DFT results

BaHfSe2 (R3m); MACE-MPA-0 (machine-learned potential) (remark: without LO-TO splitting); maximum zone-center phonon frequency (no LO-TO splitting) 184 cm⁻¹
In2Ga2AlAs5 (R3m), uniaxial [1-100] strain of +2%; PET-MAD-S 1.6 (machine-learned potential); energy difference ΔE with respect to the unstrained lattice 2.693 meV/atom; longitudinal stress in uniaxial tension (+) or compression (−) 1.722 GPa
AlB2N3 (P3m1); HSE06; computed minimum direct energy gap 6.278 eV
Mo3RuCo2Si3 (P3m1); PBE; electronic density of states near the Fermi level (within about 0.2 eV) 0.640 states/eV per atom
B3 AlAs; TASK; computed energy gap 2.50 eV; vs lab value: band gap = 2.2 eV (0 K)
Y2AlAs3 (P-6m2); PET-MAD-S 1.6 (machine-learned potential) (remark: without LO-TO splitting); maximum zone-center phonon frequency (no LO-TO splitting) 301 cm⁻¹
HfSi7C8 (Pm); PET-OMAD-S (machine-learned potential); min. optical phonon freq. at Γ (imag. as negative) 88.54 cm⁻¹
CoSi (P63/mmc); TPSS (remark: doubtful: it includes the strain energy of another functional's geometry); energy difference ΔE with respect to the P213 phase 316.0 meV/atom
Zn2InAl3 (Fmm2); MACE-MPA-0 (machine-learned potential); bulk modulus B 58 GPa
NbPtS4 (C2/m); PBE+D3(BJ); unit cell dimension a 12.38 Å; lattice parameter b 3.480 Å; unit-cell edge length c 5.957 Å; ρ_calc 6.122 g/cm3; average nearest-neighbor distance 2.425 Å; lattice parameter β (conventional cell) 118.4 °
Ag2CuSn (P3m1); LDA; atomic volume 17.0 Å3/atom
Co2ZrSi2 (I4/mmm), -3% biaxial strain in the (001) plane; r²SCAN (remark: doubtful: it includes the strain energy of another functional's geometry); energy difference ΔE with respect to the unstrained lattice 40.08 meV/atom
Ga3B2N5 (I-4m2), under +1.5% shear between [001] and [110]; r²SCAN; average nearest-neighbor distance 1.752 Å; distance from nitrogen to the closest atom in its first coordination shell 1.656 Å; longest center-to-vertex distance in the N coordination polyhedron 1.898 Å
KFe2Sb2 (I4/mmm); MACE-MPA-0 (machine-learned potential); C11 44.57 GPa; C12 63.67 GPa; C13 36.13 GPa; C33 74.09 GPa; C44 25.52 GPa
KNaFe4As4 (Cmmm), ferromagnetic; PBE (remark: doubtful); lattice parameter b 13.66 Å
Au3CuSn4 (P-3m1); PBEsol; atomic volume 21.4 Å3/atom
GeSiO4 (Cmmm); GLLB-SC; reciprocal of the direction-averaged inverse hole effective mass 1.503 mₑ
ZrTi2VSi4 (Pmmm); PET-OMat-S (machine-learned potential) (remark: without LO-TO splitting); maximum zone-center phonon frequency (no LO-TO splitting) 399 cm⁻¹
RuCo3GeSi3 (R3); LDA; formation energy from the elements -0.59 eV/atom
Pb2ZrTiO6 (R3m); MACE-MPA-0 (machine-learned potential); atomic volume 14.1 Å3/atom
SiGe (Cm), +1.6% equibiaxial strain in (010); WC; computed minimum direct energy gap 0.716 eV
TlGaTe2, atomically thin sheet, uniaxial ΔL/L_0 = +0.75% along the in-plane direction orthogonal to a shortest lattice vector; PBE (remark: doubtful); electron affinity 4.02 eV
Na2In2O3Se (Imm2); PBE; computed minimum direct energy gap 0.450 eV
ScTiN2 (P4/mmm), ordering with P4/mmm symmetry, 67% of pairs unlike; PET-OMat-S (machine-learned potential); atomic volume 10.5 Å3/atom